DFT results

Formula & Space group & System & Theory & Remark & Result & lab value \\
\hline
TiCdTl₂Te₄ & I-42m, #121 & - & PET-MAD-S 1.6 (machine-learned potential) & - & bulk modulus B_0 23 GPa & - \\
NiAs-type chromium antimonide & P6₃/mmc, #194 & AFM stacking of FM (10-10) layers & PBE & - & density of states within about 0.4 eV of the Fermi energy 0.646 states/eV per atom; maximum local spin moment 3.020 μ_B & CrSb (hexagonal, P63/mmc): ordered moment = 2.7 μB (for Cr, neutron diffraction) \\
InGaAl2N4 & Cm & - & PBEsol & - & mean atomic volume 11.9 A^3/atom & - \\
TiSiC₂ & R3m, #160 & +2% biaxial strain parallel to (0001) & optB88-vdW & - & mean atomic volume 12.4 A^3/atom & - \\
ilmenite-type MnGeO3 & R-3 & -1.2% uniaxial strain along [0001] & SevenNet-l3i5 (machine-learned potential) & - & E_strain 0.989 meV per atom; σ_uniaxial (tensile > 0) -2.401 GPa & - \\
Ga₄TeSe₃ & P3m1, #156 & - & HSE06@PBE & - & calculated energy gap 1.08 eV & - \\
Hf₂GeSiO₈ & C2, #5 & - & MACE-MPA-0 (machine-learned potential) & - & E_form -2.91 eV/atom & - \\
HfN (hafnium nitride) & P6₃/mmc, #194 & -0.5% biaxial strain parallel to (0001) & r2SCAN & doubtful & average v_F 4.981 10⁵ m/s & - \\
B2 nickel monoaluminide & Pm-3m, #221 & constrained to the RuAl lattice & LDA & without LO-TO splitting & maximum zone-center phonon frequency (no LO-TO splitting) 232 1/cm & - \\
WSeTe & - & isolated sheet & PBEsol & without LO-TO splitting & maximum zone-center phonon frequency (no LO-TO splitting) 284 1/cm & - \\
PtPdEuAs₂ & P4/nmm, #129 & - & PBE & - & magnetic moment per atom 1.36 μ_B/atom & - \\
FeCoB & Cm & +1.6% uniaxial strain along [010] & PBEsol & - & mean atomic volume 8.6 A^3/atom & - \\
L10 NiFe & P4/mmm & +1.5% uniaxial strain along [100] & PBEsol & - & lattice parameter c 3.506 Å; ρ 8.774 g/cm³; mean nearest-neighbour distance 2.470 Å; shortest Ni–neighbor distance in the first coordination shell 2.470 Å; first-shell Ni bond distance (max.) 2.504 Å & unstrained NiFe (tetrataenite, P4/mmm): a = 2.533, c = 3.582 Å (X-ray diffraction), density = 8.28 g/cm³ \\
AlGaPSb & Pmm2, #25 & +1% biaxial strain parallel to (010) & PBEsol & - & lowest zone-center optical phonon frequency (negative if imaginary) 73.86 1/cm & - \\
Hf₄CN₃ & R-3m, #166 & +3% strain applied along the [0001] axis & r2SCAN+rVV10 & - & density of states within about 0.2 eV of the Fermi energy 0.258 states/eV per atom & - \\
rhombohedral molybdenum disulphide & - & - & HSEsol & - & calculated minimum vertical band gap 2.316 eV & - \\